First-principles data

We ran GGA-PBEsol on Si4 Ta2 Ti1 Zr1 (space group Pmmm, #47) and found that its cell length a is 3.623 Å, its b lattice parameter is 4.573 Å, its cell parameter along the c axis is 7.532 Å, its density ρ is 8.161 g/cm^3, its avg. NN distance r_NN is 2.591 Å and its shortest Ta nearest-neighbour distance is 2.593 Å.

When a sheet of Sb1 Sc1 Se2 Te1 (under an in-plane biaxial strain of +2%) is calculated with GGA-PBE (remark: doubtful), the E_vac − E_CBM is 5.07 eV.

We ran r2SCAN+D3(BJ)-ATM on Mo1 S2 Se2 W1 (space group P-6m2, #187) (remark: without LO-TO splitting) and found that its maximum zone-center phonon frequency (no LO-TO splitting) is 429 cm⁻¹.

We ran LDA on Al2 Ni9 Pd1 (space group P4/mmm, #123) and found that its mean density of states in a window of roughly ±0.4 eV centred on E_F is 1.184 states/eV per atom, its spin polarisation of the electronic states near the Fermi level is -27.22 % and its largest atomic spin magnetic moment is 0.451 μB.

When half-Heusler TaFeSb ((001) plane strained biaxially by +1%, remaining dimensions unchanged) is calculated with LDA, the hole effective mass (harmonic mean over directions) is 0.964 m_e.

We ran PBE+D3(BJ) on Mo3 Re1 S8 (space group P-6m2, #187) ((0001) biaxial strain, ε = -3.6%) and found that its mean density of states in a window of roughly ±0.4 eV centred on E_F is 0.196 states/eV per atom, its strain energy is 33.57 meV per atom and its avg. in-plane stress (+ = tension) is -9.497 GPa.

When ZnO (space group P42/mnm) (+1% biaxial strain in the (001) plane) is calculated with vdW-DF-cx, the computed minimum direct band gap is 0.911 eV. When unstrained ZnO (P63mc) is measured, the band gap is 3.4 eV (0 K).

When Au2ClBr (space group P3m1) is calculated with r²SCAN, the computed energy gap is 0.28 eV.

We ran GGA-PBE on cubic hafnium(IV) nitride ((111) biaxial strain, ε = -1%) and found that its hole effective mass (harmonic mean over directions) is 0.523 m_e and its avg. in-plane stress (+ = tension) is -4.501 GPa.

We ran optB88-vdW on C3 Si2 Zn2 (space group R3m, #160) and found that its mean density of states in a window of roughly ±0.2 eV centred on E_F is 0.189 states/eV per atom.

When Mn1 W1 (space group Pm-3m, #221) is calculated with MACE-MPA-0 (machine-learned potential), the G_H is 73.41 GPa, the VRH Young's modulus is 199.3 GPa, the total energy with respect to the Cmmm structure is -6.41 meV per atom, the Voigt-Reuss-Hill Poisson ratio ν_VRH is 0.357, the longitudinal wave speed c_L in a polycrystal is 4.707 km s⁻¹ and the S-wave velocity of the polycrystalline material is 2.219 km s⁻¹.

When Al1 La2 O6 Sc1 (space group P4/mmm, #123) is calculated with vdW-DF, the computed minimum direct band gap is 3.139 eV.